Computed values

Calculations on the dissociation of adsorbed CH2CHC into adsorbed CHCHC and adsorbed H on the Ru/Si-terminated (110) surface of CsCl-type RuSi with optB88-vdW//rev-vdW-DF2 (remark: not checked against measurements) yield a reaction energy (each species adsorbed separately) of 0.27 eV.

Calculations on SiH3Cl_ads → SiH3_ads + Cl_ads on silicon-terminated NiSi2(111) with RPBE//rev-vdW-DF2 (remark: not checked against measurements) yield a reaction energy (each species adsorbed separately) of -0.76 eV.

Calculations on the reaction Hf(NMe2)4 → C8H23HfN4* + H* (by C-H scission; Hf(NMe2)4 = tetrakis(dimethylamido)hafnium) at a full inhibitor layer of benzenethiol (bound by PhSH → C6H5* + S* + ½ H2; 2.0 per nm²) on clean W(110) (1.48 nm² supercell) with optB88-vdW//r²SCAN+rVV10 (remark: not checked against measurements; a product has no bond to the surface, and might desorb) yield a reaction energy (from the separated reactants to the adsorbed products) of -0.67 eV.

Calculations on the reaction MoH2* → MoH* + H* on Mo(110) with optB88-vdW//rev-vdW-DF2 (remark: this method puts whole depositions too far uphill) yield a reaction energy (each species adsorbed separately) of 0.05 eV.

Calculations on the reaction OH* → H* + O* on Mo/Si-terminated tetragonal MoSi2(110) with RPBE//rev-vdW-DF2 (remark: not checked against measurements) yield a reaction energy (each species adsorbed separately) of -0.28 eV.

With r²SCAN+rVV10//rev-vdW-DF2, we obtain for the reaction Si2* → 2 Si* on Ru(10-15) (remark: not checked against measurements; an adsorbate's atoms are at most weakly bonded to each other) a reaction energy (each species adsorbed separately) of -0.32 eV.

Calculations on the reaction imidazole → N2C3H3* + H* (by N-H scission, opening one of the surface's Si-O bonds) on methylated a-SiO2 slab modeling SiOCH, bearing 2.8 Si-CH3 groups and 1.4 OH groups per nm² (1.45 nm² supercell) with ωB97M-V//r²SCAN+rVV10 (remark: not checked against measurements; one patch of a glass that a learned potential made; the slab may have a lower form) yield a reaction energy (from the separated reactants to the adsorbed products) of 0.84 eV.

Calculations on NbI2_ads → NbI_ads + I_ads on silicon-terminated NbSi2(10-12) with r²SCAN+rVV10//rev-vdW-DF2 (remark: this method puts whole depositions too far uphill; the surface itself rearranges) yield a reaction energy (each species adsorbed separately) of 0.03 eV.

With RPBE//rev-vdW-DF2, we obtain for the dissociation of Mo(C6H6)(NH2)* into Mo(C6H6)* and NH2* on Mo/N-terminated β-Mo2N(001) (remark: this method puts whole depositions too far uphill) a reaction energy (each species adsorbed separately) of 0.26 eV.

Calculations on AlHF2(a) → AlHF(a) + F(a) on CoAl(110)-Al/Co with r²SCAN+rVV10//rev-vdW-DF2 (remark: this method puts whole depositions too far uphill; the slab's lower magnetic state isn't used) yield a reaction energy (each species adsorbed separately) of 0.56 eV.

Calculations on the reaction O-H* + HfCp(NMe2)3 → O-Hf(C5H5)(NMe2)2* + HNMe2 (HfCp(NMe2)3 = (cyclopentadienyl)tris(dimethylamido)hafnium) at a full inhibitor layer of trichloro(propyl)silane (bound by Si(nPr)Cl3 + H* → SiC3H7Cl2* + HCl; 2.5 per nm²), less one molecule per cell, on amorphous HfO2 with 6.7 OH per nm² (1.19 nm² cell) with r²SCAN+rVV10 (remark: not checked against measurements; a surface atom is drawn up, over an unknown barrier; one patch of a glass that a learned potential made) yield a reaction energy (from the separated reactants to the adsorbed products) of -0.55 eV and a reaction energy (from the separated reactants to the separated products) of 0.04 eV.

Calculations on CHCC(C)CHCHC(a) → CCHCHC(C)CC(a) + H(a) on the Ir(211) facet with r²SCAN+rVV10//rev-vdW-DF2 (remark: not checked against measurements) yield a reaction energy (each species adsorbed separately) of -0.10 eV.

Calculations on MoO2Cl2_ads → MoO2Cl_ads + Cl_ads on silicon-terminated Mo5Si3(110) with rev-vdW-DF2 (remark: this method puts whole depositions too far uphill) yield a reaction energy (each species adsorbed separately) of -0.79 eV.

With rev-vdW-DF2//r²SCAN+rVV10, we obtain for the reaction N-H* + HfCl4 → N-HfCl3* + HCl at a full inhibitor layer of trichloro(propyl)silane (bound by Si(nPr)Cl3 + H* → SiC3H7Cl2* + HCl; 2.6 per nm²) on amorphous Si3N4 film surface with NH2 and NH site densities of 4.3 and 4.3 nm⁻², respectively (1.16 nm² supercell) (remark: not checked against measurements; its edge-sharing tetrahedra may be unusually reactive; one patch of a glass that a learned potential made; the slab has a lower form) a reaction energy (from the separated reactants to the adsorbed products) of 0.67 eV and a reaction energy (from the separated reactants to the separated products) of 0.90 eV.

Calculations on AlHF2_ads → AlF2_ads + H_ads on aluminum-terminated Al3Ti(110) with rev-vdW-DF2 (remark: this method puts whole depositions too far uphill) yield a reaction energy (each species adsorbed separately) of 0.08 eV.

Calculations on the reaction Si-H* + RuCpEt(CO)2 → Si-Et* + RuH(C5H5)(CO)2 (RuCpEt(CO)2 = dicarbonyl(cyclopentadienyl)(ethyl)ruthenium) on H-passivated Si(100)-2×1 with each dimer atom bonded to one H (1.18 nm² supercell) with rev-vdW-DF2//r²SCAN+rVV10 (remark: not checked against measurements) yield a reaction energy (from the separated reactants to the adsorbed products) of -1.13 eV, a reaction energy (from the separated reactants to the separated products) of -0.70 eV and a desorption energy of the gaseous product of 0.43 eV.

Calculations on the formation of Al(CH3CH(CH2)CH3)3F* and RhF5* from Al(CH3CH(CH2)CH3)3* and RhF6* on the Al/Rh termination of RhAl(110) with optB88-vdW//rev-vdW-DF2 (remark: this method puts whole depositions too far uphill) yield a reaction energy (each species adsorbed separately) of -4.20 eV.

Calculations on the reaction O-H* + Ru(EtCp)2 → O-Ru(EtCp)* + EtCpH (Ru(EtCp)2 = bis(ethylcyclopentadienyl)ruthenium) at a full inhibitor layer of (dimethylamino)trimethylsilane (bound by SiMe3(NMe2) + H* → SiC3H9* + C2H7N; 2.7 per nm²) on amorphous Al2O3 with 7.2×10¹⁴ OH/cm² (1.11 nm² supercell) with optB88-vdW//r²SCAN+rVV10 (remark: not checked against measurements; one patch of a glass that a learned potential made; the slab has a lower form) yield a reaction energy (from the separated reactants to the separated products) of 1.63 eV.

With rev-vdW-DF2, we obtain for the rearrangement of Ti(NH)Cl4* into Ti(HCl)NCl3* on the N/Ti termination of TiN(100) (remark: this method puts whole depositions too far uphill) a reaction energy (each species adsorbed separately) of 1.38 eV.

Calculations on the reaction CH2CHCH2O* + O* → CHCHCH2O* + OH* on Co(0001) with r²SCAN+rVV10//rev-vdW-DF2 (remark: not checked against measurements) yield a reaction energy (each species adsorbed separately) of 0.36 eV.

With RPBE//rev-vdW-DF2, we obtain for SiI2CH3_ads → SiICH3_ads + I_ads on silicon-terminated tetragonal WSi2(112) (remark: not checked against measurements) a reaction energy (each species adsorbed separately) of -0.37 eV.

With RPBE//rev-vdW-DF2, we obtain for the reaction CHCHCCH* → CHCHC* + CH* on Ni/Si-terminated NiSi(010) (axes b < a < c) (remark: not checked against measurements) a reaction energy (each species adsorbed separately) of 0.07 eV.

Calculations on CHCCHCCH(a) → CHCCHCC(a) + H(a) on IrAl(110)-Al/Ir with optB88-vdW//rev-vdW-DF2 (remark: not checked against measurements) yield a reaction energy (each species adsorbed separately) of 0.19 eV.

Calculations on H2(ads) → 2 H(ads) on Rh(111) with r²SCAN+rVV10//rev-vdW-DF2 (remark: not checked against measurements; the slab's lower magnetic state isn't used) yield a reaction energy (each species adsorbed separately) of -0.62 eV.